Relaxed structures from a DFT study of Cr at the Σ5 (310)[001] symmetric tilt grain boundary in fcc Rh

They can include metastable forms and reference structures, such as a clean host or a free molecule. Learned potentials proposed many of the starting structures, and made any amorphous part.

A periodic cell (CrRh151, net moment 1.1 μB), relaxed in r2SCAN with the first 24 atoms held:
152
Lattice="7.6012 6.0093 0 -7.6012 6.0093 0 0 0 23.541" pbc="T T T"
Rh -1.9 2.79 0.584
Rh 1.9 2.79 0.584
Rh -1.9 8.799 0.584
Rh 1.9 8.799 0.584
Rh 0 0.885 0.99
Rh -3.801 6.894 0.99
Rh 0 6.894 0.99
Rh 3.801 6.894 0.99
Rh -5.701 5.105 1.767
Rh -1.9 5.105 1.767
Rh 1.9 5.105 1.767
Rh 5.701 5.105 1.767
Rh -1.9 2.1 21.774
Rh 1.9 2.1 21.774
Rh -1.9 8.109 21.774
Rh 1.9 8.109 21.774
Rh -3.8 3.89 22.551
Rh 0 3.889 22.551
Rh 3.8 3.89 22.551
Rh 0 9.899 22.551
Rh -5.701 5.795 22.957
Rh -1.9 5.795 22.957
Rh 1.9 5.794 22.957
Rh 5.701 5.795 22.957
Rh -3.801 3.297 2.267
Rh 0 3.298 2.265
Rh 3.801 3.298 2.266
Rh 0 9.306 2.265
Rh -1.899 1.501 2.853
Rh -5.698 7.51 2.853
Rh -1.9 7.51 2.853
Rh 1.901 7.51 2.853
Rh -3.801 5.693 3.483
Rh -0.002 5.694 3.482
Rh 3.8 5.695 3.486
Rh 0 11.703 3.481
Rh -1.9 3.889 4.11
Rh 1.9 3.889 4.11
Rh -1.901 9.898 4.11
Rh 1.899 9.898 4.11
Rh 0.003 2.093 4.684
Rh -3.801 8.1 4.687
Rh -0.003 8.103 4.684
Rh 3.8 8.102 4.685
Rh -5.701 6.31 5.264
Rh -1.901 6.311 5.264
Rh 1.896 6.312 5.263
Rh 5.704 6.312 5.262
Rh -3.802 4.499 5.886
Rh 0 4.498 5.886
Rh 3.799 4.505 5.876
Rh -0.004 10.507 5.887
Rh -1.9 2.688 6.503
Rh 1.901 2.689 6.51
Rh -1.907 8.699 6.51
Rh 1.895 8.698 6.504
Rh -0.005 0.897 7.078
Rh -3.804 6.91 7.091
Rh -0.001 6.907 7.077
Rh 3.797 6.905 7.084
Rh -5.702 5.111 7.659
Rh -1.906 5.112 7.659
Rh 1.901 5.107 7.659
Rh 5.694 5.108 7.659
Rh -3.804 3.289 8.28
Rh 0 3.305 8.288
Rh 3.797 3.303 8.305
Rh -0.006 9.314 8.288
Rh -5.688 7.5 8.929
Rh -1.922 7.5 8.93
Rh 1.893 7.494 8.914
Rh 5.699 7.494 8.914
Rh -3.804 5.693 9.5
Rh -0.01 5.714 9.492
Rh 3.797 5.694 9.51
Rh 0.003 11.723 9.492
Rh -1.906 3.892 9.993
Rh 1.895 3.893 10.005
Rh -1.902 9.902 10.005
Rh 1.9 9.901 9.994
Rh 0.006 2.11 10.779
Rh -0.009 8.119 10.779
Rh 3.799 8.117 10.785
Cr -3.804 8.084 10.879
Rh -5.715 6.202 11.185
Rh -1.893 6.201 11.185
Rh 1.889 6.217 11.187
Rh 5.706 6.217 11.187
Rh -1.902 3.227 12.352
Rh 1.873 3.232 12.358
Rh -1.88 9.24 12.358
Rh 1.895 9.235 12.352
Rh 3.794 5.118 12.749
Rh -3.807 5.133 12.753
Rh -0.011 5.135 12.78
Rh -0.002 11.145 12.778
Rh -5.702 6.921 13.534
Rh -1.908 6.922 13.534
Rh 1.895 6.919 13.537
Rh 5.696 6.919 13.537
Rh -0.011 2.715 14.047
Rh -3.804 8.727 14.021
Rh 0.003 8.724 14.047
Rh 3.797 8.726 14.036
Rh -5.702 4.513 14.625
Rh -1.908 4.513 14.625
Rh 1.898 4.512 14.627
Rh 5.695 4.513 14.627
Rh -0.001 0.317 15.254
Rh -3.803 6.329 15.252
Rh -0.005 6.326 15.254
Rh 3.798 6.325 15.251
Rh -1.903 2.121 15.883
Rh 1.902 2.123 15.88
Rh -1.903 8.132 15.88
Rh 1.901 8.13 15.883
Rh -3.803 3.915 16.457
Rh -0.002 3.917 16.458
Rh 3.799 3.917 16.457
Rh -0.002 9.926 16.458
Rh -5.703 5.708 17.033
Rh -1.905 5.707 17.034
Rh 1.897 5.707 17.035
Rh 5.698 5.707 17.035
Rh -0.002 1.507 17.656
Rh -3.803 7.516 17.656
Rh -0.003 7.516 17.656
Rh 3.798 7.515 17.656
Rh -1.901 3.315 18.28
Rh 1.899 3.315 18.278
Rh -1.901 9.324 18.278
Rh 1.899 9.324 18.28
Rh -3.803 5.105 18.855
Rh -0.003 5.106 18.856
Rh 3.798 5.106 18.856
Rh -0.002 11.115 18.856
Rh -5.704 6.9 19.43
Rh -1.904 6.9 19.43
Rh 1.896 6.9 19.43
Rh 5.698 6.9 19.43
Rh -0.002 2.696 20.06
Rh -3.802 8.704 20.06
Rh -0.002 8.705 20.061
Rh 3.799 8.704 20.059
Rh -5.701 4.509 20.688
Rh -1.901 4.51 20.688
Rh 1.9 4.509 20.688
Rh 5.701 4.51 20.688
Rh 0 0.296 21.274
Rh -3.801 6.305 21.274
Rh -0.001 6.305 21.275
Rh 3.8 6.304 21.273

A slab (CrRh151, net moment 2.8 μB), relaxed in r2SCAN with the first 24 atoms held:
152
Lattice="7.6012 6.0093 0 -7.6012 6.0093 0 0 0 35.29" pbc="T T F"
Rh -1.902 2.07 15.888
Rh 1.899 2.069 15.888
Rh -1.902 8.079 15.888
Rh 1.899 8.079 15.888
Rh -3.802 3.863 16.633
Rh -0.002 3.863 16.633
Rh 3.799 3.863 16.633
Rh -0.002 9.872 16.633
Rh -5.702 5.768 17.058
Rh -1.902 5.768 17.058
Rh 1.899 5.768 17.058
Rh 5.699 5.768 17.058
Rh -1.902 2.848 18.229
Rh 1.899 2.848 18.229
Rh -1.902 8.857 18.229
Rh 1.899 8.857 18.229
Rh -0.002 0.94 18.611
Rh -3.802 6.949 18.611
Rh -0.002 6.949 18.611
Rh 3.799 6.949 18.611
Rh -5.702 5.164 19.42
Rh -1.902 5.164 19.42
Rh 1.899 5.164 19.42
Rh 5.699 5.164 19.42
Rh -1.906 3.29 6.494
Rh 1.895 3.291 6.494
Rh -1.905 9.3 6.494
Rh 1.895 9.3 6.494
Rh -3.805 5.056 7.042
Rh -0.005 5.056 7.042
Rh 3.796 5.056 7.042
Rh -0.005 11.066 7.042
Rh -5.705 6.869 7.573
Rh -1.905 6.869 7.573
Rh 1.896 6.869 7.573
Rh 5.697 6.869 7.573
Rh -0.005 2.651 8.119
Rh -3.806 8.66 8.119
Rh -0.005 8.66 8.119
Rh 3.795 8.66 8.119
Rh -1.906 4.493 8.758
Rh 1.895 4.493 8.758
Rh -1.906 10.502 8.758
Rh 1.895 10.502 8.758
Rh -0.004 0.301 9.365
Rh -3.804 6.311 9.365
Rh -0.004 6.311 9.365
Rh 3.797 6.311 9.365
Rh -1.904 2.076 9.946
Rh 1.897 2.076 9.946
Rh -1.904 8.086 9.946
Rh 1.897 8.086 9.946
Rh -3.805 3.881 10.555
Rh -0.004 3.881 10.555
Rh 3.797 3.881 10.555
Rh -0.004 9.891 10.555
Rh -5.704 5.674 11.141
Rh -1.903 5.674 11.141
Rh 1.897 5.674 11.141
Rh 5.698 5.674 11.141
Rh -0.003 1.472 11.761
Rh -3.804 7.481 11.761
Rh -0.003 7.481 11.761
Rh 3.797 7.481 11.761
Rh -1.903 3.264 12.361
Rh 1.898 3.264 12.361
Rh -1.903 9.273 12.361
Rh 1.898 9.273 12.361
Rh -3.804 5.068 12.95
Rh -0.003 5.068 12.95
Rh 3.798 5.068 12.95
Rh -0.003 11.077 12.95
Rh -5.704 6.868 13.543
Rh -1.904 6.868 13.543
Rh 1.897 6.868 13.543
Rh 5.697 6.868 13.543
Rh -0.003 2.662 14.162
Rh -3.804 8.671 14.161
Rh -0.003 8.671 14.161
Rh 3.798 8.671 14.161
Rh -1.902 4.473 14.779
Rh 1.899 4.473 14.779
Rh -1.902 10.483 14.779
Rh 1.899 10.483 14.779
Rh -0.001 0.262 15.371
Rh -3.802 6.27 15.371
Rh -0.001 6.271 15.372
Rh 3.799 6.271 15.371
Rh -3.802 3.355 19.916
Rh 0 3.356 19.916
Rh 3.8 3.355 19.917
Rh -0.001 9.365 19.916
Rh -1.902 1.56 20.497
Rh 1.9 1.559 20.494
Rh -1.902 7.568 20.497
Rh 1.898 7.568 20.494
Rh -3.804 5.758 21.128
Rh -0.002 5.758 21.128
Rh 3.796 5.757 21.128
Rh -0.001 11.767 21.128
Rh 1.899 3.949 21.749
Rh -1.904 3.953 21.75
Rh -1.903 9.965 21.745
Rh 1.895 9.958 21.749
Rh -0.002 2.152 22.33
Rh -3.802 8.159 22.338
Rh -0.004 8.158 22.338
Rh 3.797 8.161 22.33
Rh -5.711 6.358 22.916
Rh -1.903 6.361 22.928
Rh 1.905 6.358 22.916
Rh 5.698 6.358 22.924
Rh -3.803 4.567 23.527
Rh -0.005 4.567 23.527
Rh 3.797 4.561 23.529
Rh -0.003 10.57 23.53
Rh -1.904 2.751 24.138
Rh 1.9 2.759 24.145
Rh 1.894 8.767 24.144
Rh -1.904 8.751 24.159
Rh -0.001 0.963 24.729
Rh -3.793 6.976 24.74
Rh -0.016 6.976 24.741
Rh 3.793 6.973 24.729
Rh -5.697 5.175 25.333
Rh -1.905 5.186 25.349
Rh 1.889 5.175 25.332
Rh 5.697 5.164 25.335
Rh -3.81 3.395 25.92
Rh 0 3.395 25.92
Rh 3.815 3.379 25.926
Rh -0.023 9.388 25.925
Rh -1.905 1.58 26.519
Rh 1.901 1.577 26.525
Rh 1.89 7.586 26.525
Cr -1.906 7.569 26.568
Rh -3.798 5.757 27.148
Rh -0.012 5.756 27.147
Rh 3.801 5.742 27.162
Rh -0.01 11.752 27.162
Rh 1.91 3.95 27.713
Rh -1.905 3.957 27.703
Rh -1.905 9.954 27.697
Rh 1.883 9.959 27.713
Rh -0.002 2.139 28.238
Rh -3.781 8.148 28.224
Rh -0.029 8.148 28.224
Rh 3.794 8.148 28.238
Rh -5.705 6.371 28.791
Rh -1.904 6.41 28.769
Rh 1.895 6.371 28.791
Rh 5.697 6.41 28.807

A slab (CrRh151, net moment 3.5 μB), relaxed in r2SCAN with the first 24 atoms held:
152
Lattice="7.6012 6.0093 0 -7.6012 6.0093 0 0 0 35.29" pbc="T T F"
Rh -1.902 2.07 15.888
Rh 1.899 2.069 15.888
Rh -1.902 8.079 15.888
Rh 1.899 8.079 15.888
Rh -3.802 3.863 16.633
Rh -0.002 3.863 16.633
Rh 3.799 3.863 16.633
Rh -0.002 9.872 16.633
Rh -5.702 5.768 17.058
Rh -1.902 5.768 17.058
Rh 1.899 5.768 17.058
Rh 5.699 5.768 17.058
Rh -1.902 2.848 18.229
Rh 1.899 2.848 18.229
Rh -1.902 8.857 18.229
Rh 1.899 8.857 18.229
Rh -0.002 0.94 18.611
Rh -3.802 6.949 18.611
Rh -0.002 6.949 18.611
Rh 3.799 6.949 18.611
Rh -5.702 5.164 19.42
Rh -1.902 5.164 19.42
Rh 1.899 5.164 19.42
Rh 5.699 5.164 19.42
Rh -1.905 3.291 6.494
Rh 1.895 3.291 6.494
Rh -1.905 9.3 6.494
Rh 1.895 9.3 6.494
Rh -3.805 5.057 7.042
Rh -0.005 5.057 7.042
Rh 3.796 5.057 7.042
Rh -0.005 11.066 7.042
Rh -5.705 6.869 7.573
Rh -1.905 6.87 7.573
Rh 1.896 6.87 7.573
Rh 5.697 6.87 7.573
Rh -0.005 2.651 8.119
Rh -3.806 8.661 8.119
Rh -0.005 8.661 8.119
Rh 3.795 8.661 8.119
Rh -1.906 4.493 8.758
Rh 1.895 4.493 8.758
Rh -1.906 10.503 8.758
Rh 1.895 10.503 8.758
Rh -0.004 0.302 9.365
Rh -3.804 6.311 9.365
Rh -0.004 6.311 9.365
Rh 3.797 6.311 9.364
Rh -1.904 2.077 9.946
Rh 1.897 2.077 9.946
Rh -1.904 8.086 9.946
Rh 1.897 8.086 9.946
Rh -3.804 3.882 10.555
Rh -0.004 3.882 10.555
Rh 3.797 3.882 10.555
Rh -0.004 9.891 10.555
Rh -5.704 5.674 11.141
Rh -1.903 5.674 11.141
Rh 1.897 5.674 11.141
Rh 5.698 5.674 11.141
Rh -0.003 1.472 11.761
Rh -3.804 7.481 11.761
Rh -0.003 7.481 11.761
Rh 3.797 7.481 11.761
Rh -1.903 3.264 12.361
Rh 1.898 3.264 12.361
Rh -1.903 9.273 12.361
Rh 1.898 9.273 12.361
Rh -3.803 5.068 12.95
Rh -0.003 5.068 12.95
Rh 3.798 5.068 12.95
Rh -0.003 11.077 12.95
Rh -5.704 6.869 13.543
Rh -1.904 6.869 13.543
Rh 1.897 6.869 13.543
Rh 5.698 6.869 13.543
Rh -0.003 2.662 14.161
Rh -3.803 8.672 14.161
Rh -0.003 8.672 14.161
Rh 3.798 8.672 14.161
Rh -1.902 4.473 14.779
Rh 1.899 4.474 14.779
Rh -1.902 10.483 14.779
Rh 1.899 10.482 14.779
Rh -0.001 0.261 15.371
Rh -3.802 6.271 15.371
Rh -0.001 6.271 15.372
Rh 3.8 6.271 15.371
Rh -3.802 3.354 19.916
Rh 0 3.358 19.914
Rh 3.8 3.356 19.918
Rh -0.002 9.367 19.913
Rh -1.898 1.559 20.5
Rh 1.899 1.559 20.498
Rh -1.901 7.568 20.498
Rh 1.895 7.569 20.5
Rh -3.804 5.757 21.127
Rh -0.001 5.755 21.128
Rh 3.798 5.764 21.119
Rh -0.004 11.764 21.128
Rh -1.904 3.952 21.747
Rh 1.897 9.961 21.747
Rh 1.9 3.951 21.753
Rh -1.907 9.96 21.753
Rh -0.009 2.15 22.323
Rh -3.803 8.162 22.335
Rh 0.003 8.159 22.323
Rh 3.798 8.158 22.334
Rh -5.702 6.361 22.925
Rh -1.905 6.361 22.925
Rh 1.899 6.355 22.929
Rh 5.697 6.355 22.929
Rh 3.797 4.548 23.548
Rh -3.804 4.557 23.521
Rh -0.002 4.568 23.528
Rh -0.005 10.576 23.528
Rh -1.9 2.756 24.143
Rh 1.893 8.765 24.143
Rh 1.908 2.762 24.153
Rh -1.914 8.771 24.154
Rh 0.008 0.974 24.725
Rh -3.806 6.991 24.732
Rh -0.016 6.983 24.725
Rh 3.797 6.967 24.729
Rh -5.706 5.174 25.337
Rh -1.903 5.175 25.337
Rh 1.913 5.153 25.342
Rh 5.68 5.153 25.342
Rh -3.805 3.394 25.918
Rh 0.002 3.396 25.922
Rh -0.01 9.405 25.923
Cr 3.796 3.379 25.961
Rh -1.904 1.574 26.521
Rh 1.911 1.591 26.518
Rh -1.922 7.601 26.518
Rh 1.895 7.583 26.521
Rh 0.01 5.741 27.165
Rh 3.796 5.731 27.151
Rh -3.806 5.753 27.161
Rh -0.02 11.75 27.165
Rh -1.902 3.955 27.705
Rh 1.915 3.95 27.701
Rh -1.924 9.96 27.7
Rh 1.893 9.964 27.705
Rh -0.008 2.133 28.239
Rh -0.001 8.142 28.239
Rh -3.806 8.162 28.222
Rh 3.796 8.163 28.246
Rh -5.718 6.385 28.787
Rh -1.892 6.385 28.787
Rh 1.912 6.392 28.797
Rh 5.679 6.393 28.797

A slab (CrRh151, net moment 1.6 μB), relaxed in r2SCAN with the first 24 atoms held:
152
Lattice="7.6012 6.0093 0 -7.6012 6.0093 0 0 0 35.29" pbc="T T F"
Rh -1.902 2.07 15.888
Rh 1.899 2.069 15.888
Rh -1.902 8.079 15.888
Rh 1.899 8.079 15.888
Rh -3.802 3.863 16.633
Rh -0.002 3.863 16.633
Rh 3.799 3.863 16.633
Rh -0.002 9.872 16.633
Rh -5.702 5.768 17.058
Rh -1.902 5.768 17.058
Rh 1.899 5.768 17.058
Rh 5.699 5.768 17.058
Rh -1.902 2.848 18.229
Rh 1.899 2.848 18.229
Rh -1.902 8.857 18.229
Rh 1.899 8.857 18.229
Rh -0.002 0.94 18.611
Rh -3.802 6.949 18.611
Rh -0.002 6.949 18.611
Rh 3.799 6.949 18.611
Rh -5.702 5.164 19.42
Rh -1.902 5.164 19.42
Rh 1.899 5.164 19.42
Rh 5.699 5.164 19.42
Rh -1.906 3.29 6.494
Rh 1.895 3.29 6.494
Rh -1.905 9.299 6.494
Rh 1.895 9.299 6.494
Rh -3.805 5.056 7.042
Rh -0.005 5.056 7.042
Rh 3.796 5.056 7.042
Rh -0.005 11.065 7.042
Rh -5.705 6.869 7.573
Rh -1.905 6.869 7.573
Rh 1.896 6.869 7.573
Rh 5.697 6.869 7.573
Rh -0.006 2.651 8.119
Rh -3.806 8.66 8.119
Rh -0.006 8.66 8.119
Rh 3.795 8.66 8.119
Rh -1.906 4.493 8.758
Rh 1.895 4.493 8.758
Rh -1.906 10.502 8.758
Rh 1.895 10.502 8.758
Rh -0.004 0.301 9.365
Rh -3.805 6.311 9.365
Rh -0.004 6.311 9.365
Rh 3.797 6.311 9.365
Rh -1.904 2.076 9.946
Rh 1.897 2.076 9.946
Rh -1.904 8.085 9.946
Rh 1.897 8.085 9.946
Rh -3.805 3.881 10.555
Rh -0.004 3.881 10.555
Rh 3.797 3.881 10.555
Rh -0.004 9.89 10.555
Rh -5.704 5.673 11.141
Rh -1.903 5.674 11.141
Rh 1.897 5.673 11.141
Rh 5.698 5.674 11.141
Rh -0.003 1.471 11.761
Rh -3.804 7.48 11.761
Rh -0.003 7.481 11.761
Rh 3.797 7.48 11.761
Rh -1.903 3.263 12.361
Rh 1.898 3.264 12.361
Rh -1.903 9.273 12.361
Rh 1.898 9.273 12.361
Rh -3.803 5.067 12.95
Rh -0.003 5.068 12.95
Rh 3.798 5.067 12.95
Rh -0.003 11.077 12.95
Rh -5.704 6.868 13.543
Rh -1.904 6.868 13.543
Rh 1.897 6.868 13.543
Rh 5.698 6.868 13.543
Rh -0.003 2.662 14.161
Rh -3.803 8.671 14.161
Rh -0.003 8.671 14.161
Rh 3.798 8.671 14.161
Rh -1.902 4.473 14.779
Rh 1.899 4.473 14.779
Rh -1.902 10.483 14.779
Rh 1.899 10.482 14.779
Rh -0.001 0.261 15.372
Rh -3.802 6.27 15.371
Rh -0.001 6.271 15.372
Rh 3.8 6.271 15.371
Rh -3.801 3.356 19.92
Rh -0.001 3.355 19.917
Rh 3.8 3.355 19.917
Rh -0.001 9.364 19.917
Rh -1.902 1.559 20.498
Rh 1.898 1.559 20.497
Rh -1.901 7.568 20.497
Rh 1.899 7.568 20.497
Rh -3.804 5.758 21.126
Rh -0.002 5.758 21.126
Rh 3.798 5.757 21.128
Rh -0.004 11.767 21.126
Rh -1.9 3.953 21.75
Rh 1.896 3.951 21.749
Rh -1.903 9.961 21.75
Rh 1.894 9.962 21.75
Rh -0.005 2.148 22.335
Rh -3.803 8.159 22.333
Rh -0.001 8.157 22.335
Rh 3.798 8.17 22.321
Rh -5.705 6.359 22.924
Rh -1.901 6.359 22.924
Rh 1.901 6.36 22.928
Rh 5.696 6.359 22.928
Rh -3.804 4.567 23.53
Rh -0.009 4.563 23.522
Rh 3.797 4.562 23.529
Rh 0.003 10.572 23.522
Rh -1.905 2.754 24.147
Rh 1.899 2.757 24.145
Rh -1.905 8.766 24.145
Rh 1.898 8.763 24.147
Rh -0.005 0.965 24.735
Rh -3.805 6.968 24.725
Rh -0.004 6.974 24.735
Rh 3.797 6.967 24.732
Rh -5.709 5.165 25.341
Rh -1.899 5.165 25.34
Rh 1.91 5.171 25.346
Rh 5.683 5.171 25.346
Rh -3.805 3.389 25.926
Rh 0.007 3.395 25.921
Rh 3.797 3.407 25.936
Rh -0.015 9.404 25.92
Rh -1.917 1.559 26.528
Rh 1.891 1.577 26.527
Rh -1.902 7.586 26.527
Rh 1.906 7.569 26.526
Cr 3.795 5.79 27.15
Rh -3.806 5.745 27.159
Rh 0.008 5.736 27.18
Rh -0.019 11.746 27.18
Rh -1.897 3.949 27.708
Rh 1.913 3.961 27.711
Rh -1.919 9.97 27.71
Rh 1.89 9.959 27.709
Rh -0.017 2.134 28.244
Rh -3.805 8.147 28.241
Rh 0.009 8.143 28.243
Rh 3.796 8.139 28.24
Rh 1.975 6.34 28.78
Rh 5.616 6.338 28.78
Rh -5.706 6.383 28.787
Rh -1.905 6.382 28.788
